Computed values

With DFT (r2SCAN), we obtain for SrCdSi (strontium cadmium silicide) (P6_3/mmc, #194) an electrons per atom (filled shells, Cd 4d) of 9.9, a band centre from the Fermi level (filled shells, Cd 4d) of -9.69 eV, an electrons per atom (filled shells, Si 3p) of 4.2 and a band centre from the Fermi level (filled shells, Si 3p) of -2.21 eV.

Calculations on PaO2Br (Cmcm, #63) with r2SCAN+rVV10 yield an electrons per atom (filled shells, Br 4p) of 5.2 and a band centre from the valence band top (filled shells, Br 4p) of -1.06 eV.

With DFT (r2SCAN), we obtain for V4Ga3Al2 intermetallic (C2/m, #12) an electrons per atom (filled shells, Al 3p) of 2.2 and a band centre from the Fermi level (filled shells, Al 3p) of -4.12 eV.

With DFT (r2SCAN), we obtain for TlNbF6 (thallium niobium fluoride) (R-3, #148) an electrons per atom (filled shells, Tl 6s) of 2.0, a band centre from the valence band top (filled shells, Tl 6s) of -0.94 eV, an electrons per atom (filled shells, Tl 6p) of 0.3, a band centre from the valence band top (filled shells, Tl 6p) of -3.19 eV, an electrons per atom (filled shells, Nb 4d) of 2.2 and a band centre from the valence band top (filled shells, Nb 4d) of -4.25 eV.